Computed values

With DD-r2SCAN, we obtain for a Cu_Si center in 3C-silicon carbide (space group F-43m) (μ_tot(q = +1) = 2 μB, μ_tot(q = 0) = 3 μB) (remark: the spin is unsure; such values missed their lab check) a lattice relaxation energy in charge state +1, starting from the relaxed structure of charge state 0 of 0.19 eV, a HR factor, q = +1, starting at the q = 0 geometry of 2.7, an effective mode energy in charge state +1, one-dimensional +1/0 configuration coordinate of 53 meV, a lattice relaxation energy in charge state 0, starting from the relaxed structure of charge state +1 of 0.20 eV, a HR factor, q = 0, starting at the q = +1 geometry of 2.8 and an effective mode energy in charge state 0, one-dimensional +1/0 configuration coordinate of 56 meV.